Simulation summary

Crystal; Symmetry; System; Functional; Heat of formation [eV/atom]; experiment
LiBe3H7; C2; -; r2SCAN meta-GGA; -0.12; -
CeThN3; C2/m; -; GGA-PBEsol; -1.41; -
CsTl2SbF6; P-1, no. 2; -; r2SCAN+rVV10; -2.40; -
TlSnSbO6; P42nm, no. 102; -; r2SCAN+rVV10; -1.50; -
ZrTa7WS; P4/nmm, no. 129; no spin; GGA-PBE; -0.29; -
LuAl3C3; P63/mmc, no. 194; -; r2SCAN+D3; -0.49; -
CaMnO2; R-3m, no. 166; -; HSE06 hybrid DFT; -2.42; -
CoO; P42/mnm, no. 136; -; r2SCAN+U+rVV10; -1.15; CoO (cubic, Fm-3m): formation enthalpy = -237.9 kJ/mol (298.15 K)
CeTi2Te6; R-3; -; r2SCAN meta-GGA; -0.94; -
La4Sc3O10; I4/mmm; -; GGA-PBE; -3.28; -
Ti3Pt3ZnSb2; P3m1, no. 156; -; r2SCAN meta-GGA; -0.81; -
CuMnVO4; Cmcm; -; GGA-PBE; -1.67; -
FePS; Fdd2, no. 43; -; r2SCAN meta-GGA; -0.47; -
K2NaNi3O6; C2/m; -; r2SCAN+U; -1.25; -
POI3; C2, no. 5; -; optB86b-vdW; -0.44; -
LuNpSe4; Pmma, no. 51; -; r2SCAN+rVV10; -1.66; -